Calculated properties

CO-for-S substitution in a free-standing octahedral (1T) HfS2 monolayer was studied in HSE06 (remark: a charge is only barely stable), where its most positive stable charge state equals 2 e and its stable charge state, min. equals -2 e.